When CaMgAg2Zn [F222] is calculated with MACE-MPA-0 (machine-learned potential), the max. Γ phonon freq. (computed cell) is 206.4 1/cm.
We ran HSE06+D3 on C2INO [P-1] (with the lattice vectors of C2BrNO) and found that its computed band gap is 3.20 eV.
We ran PBEsol on In2GaBSb4 [Pmm2] (remark: without LO-TO splitting) and found that its top zone-centre optical mode is 496 1/cm.
We ran PBEsol on Sc4Ga2N [I4/mmm] (with the lattice vectors of Y4Ga2N) (remark: doubtful) and found that its room-temperature resistivity is 616.4 micro-ohm cm.
We ran PBEsol on As2TlO4F [C2/m] and found that its volume is 12.8 Å³ per atom.
When La3LuS4TeSe [P1] is calculated with PBEsol, the average electron effective mass is 0.61 m_0.
When Cd3HgSSe2Te [Cm] is calculated with PET-OMat-S (machine-learned potential), the volume is 30.6 Å³ per atom.
When InAl2N3 [I-4m2] ([110] axis strained uniaxially by +3%) is calculated with r²SCAN+D4, the volume is 12.0 Å³ per atom.
When RhNi2Zn3 [P4/mmm] is calculated with HSE06, the volume is 12.4 Å³ per atom.
When SrMg5P4 [P-3m1] is calculated with SG4, the bulk elastic modulus is 62 GPa.
When LuGaO3 [R32] is calculated with LDA, the computed smallest direct gap is 3.072 eV.
We ran HSE06 on Y2ScInN4 [I4/mmm] (at 3 GPa) and found that its computed band gap is 1.66 eV.
When Cs2CoS2F [P-3m1] (+2.25% [0001] uniaxial strain, lateral dimensions fixed) is calculated with SOGGA11, the strain energy is 1.724 meV per atom and the σ (uniaxial, tension positive) is 1.228 GPa.
When PdSbAs [Pmn21] (under biaxial strain of -0.8% in the (001) plane) is calculated with r²SCAN, the lowest zone-centre optic mode frequency (negative when imaginary) is 84.24 1/cm.
When NbMo2 [Cmcm] (at 2 GPa) is calculated with TPSS, the average DOS within approximately ±0.2 eV of the Fermi level is 0.511 states/eV per atom.
When CaPdAg4 [F-43m] (under biaxial strain of +0.5% in the (111) plane) is calculated with r²SCAN, the average DOS within approximately ±0.2 eV of the Fermi level is 0.261 states/eV per atom, the strain energy is 0.401 meV per atom and the average in-plane stress (tensile positive) is 0.673 GPa.
We ran r²SCAN on MgFePt2 [P4/mmm] (under biaxial strain of +1% in the (001) plane) and found that its unit-cell edge length a is 2.881 Å, its c-axis length is 7.164 Å, its density is 13.13 g/cm^3, its average distance from each atom to its closest neighbor is 2.685 Å, its shortest Mg nearest-neighbour distance is 2.771 Å and its maximum first-shell bond length around magnesium is 2.881 Å.
When zinc pyroarsenate [C2/c] is calculated with r²SCAN+rVV10, the volume is 12.1 Å³ per atom.
We ran HSE06 on Ba2Ti3O8 [C2/m] and found that its max. Γ phonon freq. (computed cell) is 706.3 1/cm.
We ran PBEsol on LaPbO2Cl [I4mm] (remark: without LO-TO splitting) and found that its top zone-centre optical mode is 437 1/cm.
When GeCu2O4 [C2/c] (+2.4% uniaxial strain along [100]) is calculated with HSE06, the maximum first-shell bond length around copper is 1.958 Å and the mean ε_trans is -1.440 %.
We ran PET-OMat-S (machine-learned potential) on In3GaP2Sb2 [C2/m] (remark: without LO-TO splitting) and found that its top zone-centre optical mode is 190 1/cm.
When TiNiSi2 [P4/nmm] is calculated with PET-OMat-S (machine-learned potential), the volume is 13.4 Å³ per atom.
We ran SCAN on aluminum diboride [P6/mmm] ([11-20] axis strained uniaxially by +1.2%) and found that its computed band gap is 0.00 eV.